Calculated properties

Within harmonic transition-state theory on RPBE//rev-vdW-DF2, the reaction Ru(Me-amd)2(CO)2* + H* → Ru(Me-amd)(CO)2* + HMe-amd* on Ru(0001) (HMe-amd: N,N'-dimethylacetamidine, Me-amd: N,N'-dimethylacetamidinate) (remark: the saddle is only one stage's, and another may be higher; the barrier may be far too high, as the path may not begin at the reactant's lowest pose; DFT didn't follow the whole path) is found to have a log10(k$_{f}$/s⁻¹) at 200 °C, per site at unit coverages of 2.9, a log10(k$_{f}$/s⁻¹) at 300 °C, per site at unit coverages of 5.1 and a log10(k$_{f}$/s⁻¹) at 400 °C, per site at unit coverages of 6.7. gaseous Te(NMe2)2 (name: bis(dimethylamido)tellurium) was studied in binary-encounter-Bethe (BEB) theory on G0W0 levels//ωB97X-D3(BJ) (remark: this method missed its lab check), where its total electron-impact ionization cross section at the peak equals 23.0 Å². Within r²SCAN-D4/SMD//B3LYP-D4, Ga–P oxidation by Cl$_{2}$(aq) in GaP modeled as the Ga(OH)$_{2}$(H$_{2}$O)-PH$_{2}$ cluster (with 3 extra water molecules treated explicitly, 1 mol L⁻¹ etchant, oxidation via a multistep mechanism) (remark: this method missed its lab check; rough, as its top isn't a saddle; the metal has fewer neighbors than in many solids, so may react far more easily than its film; the metal may hold too few waters; ωB97M-V's barriers on metals are below measured ones) is found to have a Gibbs free energy of activation ΔG‡ at 25 °C for the greatest climb from the reactants or any previously reached minimum of 5.1 kJ mol⁻¹ and a log10 of the per-bond transition state theory rate in s⁻¹ at 25 °C in 1 M etchant of 11.9. a Ge dangling-bond defect (three Si nearest neighbors) near the interface of SiO$_{2}$ with (001)-oriented relaxed Si$_{0.75}$Ge$_{0.25}$ (0.5 Å into the Si0.75Ge0.25 from interface 2, total charge 0, reaction: Ge• + NH3 → Ge-NH2 + H) was studied in hybrid DFT (HSE06) (remark: one path at one site in one model; the bonds that change differ from those named; the released atom ends up bonded, not free; an end point may not be fully relaxed; the products have a lower arrangement; not checked against measurements), where its E$_{FS}$ relative to neutral DB + NH$_{3}$(g) equals 1.43 eV. Within RPBE, F interface diffusion at the Ir(111) ∥ TaN(0001) CSL interface (WC-type TaN, Ta termination) (16:13 coincidence cell, rotation angle 13.9°, TaN strained by 2.7% and 2.7%) (remark: the same calculation in r2SCAN missed its lab check; an idealized interface) is found to have an Arrhenius activation energy for diffusion along [$\bar{1}$01], including any point-defect formation term of 3.46 eV and an Arrhenius activation energy for diffusion along [1$\bar{2}$1], including any point-defect formation term of 3.46 eV. Ti on Si's site next to interstitial F in 4H-SiC (P63mc) (4H polytype, charge +1, nearly C3v symmetry, local vibrational mode: the only one, mainly a stretch of C-F) was studied in RPBE at r²SCAN's lattice (remark: may lie within the host's longitudinal optical band), where its ν$_{harm}$ equals 951 cm-1. An O atom (bonded to 1 In and 2 Ga at 1.86 to 2.32 Å) in amorphous indium gallium oxide with an atomic In:Ga ratio of 1:2 (quenched structure 7, no defects) was studied in LAK on r²SCAN geometries (remark: such values missed their lab check; a learned potential made the glass; the sign means little, as η is near 1), where its ¹⁷O quadrupole coupling constant (C_Q) equals -3.82 MHz. Within HSE06 on r²SCAN geometries, an O atom (bonded to 4 In; 3.71 Å from the defect) at an O vacancy holding two H (charge +2; as one H on metal and a hydroxyl; the missing O was bonded to 1 In and 2 Ga; nearest metals Ga at 2.0 Å, Ga at 2.1 Å, In at 2.4 Å, In at 3.0 Å and Ga at 3.7 Å) in amorphous In-Ga oxide (In:Ga = 2:1) (remark: such values missed their lab check; a learned potential made the glass) is found to have a ¹⁷O quadrupole coupling constant (C_Q) of 1.83 MHz. A Ga atom (bonded to 3 O at 1.78 to 1.83 Å and 1 Cl at 2.26 Å; bonded to the added Cl; 6.3 Å into the amorphous InGaZnO4 from the interface) at an O vacancy with added Cl (charge +1; 6.4 Å into the amorphous InGaZnO4 from the interface) in a stack of a-SiO$_{2}$/a-InGaZnO$_{4}$ stack (model 2) was studied in HSE06 ΔSCF (remark: atoms' shifts narrowly missed their lab check; one small model of the interface; includes a wider rearrangement of the stack), where its ΔE$_{B}$(Ga 2p) referenced to the average line position inside the a-InGaZnO$_{4}$ layer without the defect equals 0.26 eV. cyclo[CH2CH2CH2CHCH] adsorbed on Al/Ru-terminated RuAl(110) was studied in detailed balance with unit sticking on optB88-vdW//rev-vdW-DF2 (remark: the same calculation in rev-vdW-DF2 missed its lab check on binding energies), where its log10 of the rate constant for desorption in s⁻¹ at 200 °C equals 3.7, its log10 of the rate constant for desorption in s⁻¹ at 300 °C equals 6.1 and its log10 of the rate constant for desorption in s⁻¹ at 400 °C equals 7.7. atomic P adsorbed on ferromagnetic Ni(100) (phosphorus coverage of 1.8 nm⁻², most stable position) was studied in RPBE on rescaled rev-vdW-DF2 geometries (remark: the same calculation in rev-vdW-DF2 missed its lab check on pure metals), where its energy change on dissociating gaseous PH$_{3}$ into one P adatom and 3/2 H$_{2}$(g) (negative if energy is released) equals -1.97 eV. Within DFT (r2SCAN), an O atom (bonded to 3 In and 1 Ga; 2.95 Å from the defect) at an O vacancy (charge +2; the missing O was bonded to 3 In and 1 Ga; nearest metals Ga at 2.2 Å, In at 2.3 Å, In at 2.8 Å and Ga at 3.9 Å) in amorphous oxide with a metal composition of In:Ga:Zn = 10:1:1 (remark: not checked against measurements; a learned potential made the glass; includes a lasting rearrangement of the glass; without the cell's charged background, about 0.2 eV higher per unit of positive charge; with the core hole its sign may differ) is found to have an initial-state oxygen 1s core-electron binding energy minus its mean value in the film without defects of 0.56 eV and an initial-state chemical shift of the O 1s XPS binding energy from the same atom's defect-free value of 0.03 eV. Within HSE06 on r²SCAN geometries, an O atom (bonded to 4 Zn; 3.55 Å from the defect) at an O vacancy (charge 0; the missing O was bonded to 2 Ga and 1 Zn; nearest metals Ga at 1.6 Å, Ga at 1.8 Å, Zn at 2.5 Å, Zn at 3.0 Å and Zn at 3.4 Å) in amorphous Ga-Zn oxide (Ga:Zn = 1:5) (remark: such values missed their lab check; a learned potential made the glass) is found to have a ¹⁷O quadrupole coupling constant (C_Q) of -1.64 MHz. The reaction PH3(g) + CH3* → PH2* + CH4(g) (exchange with a surface group; the molecule's H atom bonds to the surface group's C atom, and the rest of the molecule stays on the surface) at a surface Ga atom on otherwise clean GaSb(110) surface (H on an adjacent Sb, 1.58 nm² surface cell) was studied in r²SCAN+rVV10 (remark: not checked against measurements), where its energy of adsorption before reaction, with negative values for bound states equals -0.86 eV, its net reaction energy including product desorption, from separated reactants to separated products equals -0.75 eV, its ΔE$_{rxn}$ from the separated reactants to the adsorbed products, prior to desorption equals -0.96 eV and its E$_{des}$ of the gaseous product equals 0.21 eV. gaseous WO2(NEt2)2⁻ (doublet, anion of: bis(diethylamido)dioxotungsten) was studied in ωB97X-D3(BJ), where its zero-point energy E$_{ZP}$ equals 7.713 eV. An O atom (of a hydroxyl; neighbours Ga at 1.93 Å (which has 4 O), Ga at 2.15 Å (6 O); H at 0.966 Å; 0.97 Å from the defect) at interstitial H (charge -1; as a hydroxyl; nearest metals Ga at 2.5 Å, Ga at 2.7 Å, Ga at 3.1 Å, Ga at 3.3 Å and Ga at 3.3 Å) in amorphous Ga-Zn oxide (Ga:Zn = 2:1) was studied in DFT (r2SCAN) (remark: such values missed their lab check; a learned potential made the glass; metals trap two of the electrons; includes a lasting rearrangement of the glass; the sign means little, as η is near 1), where its ¹⁷O quadrupole coupling constant (C_Q) equals -6.78 MHz and its quadrupolar asymmetry equals 0.90.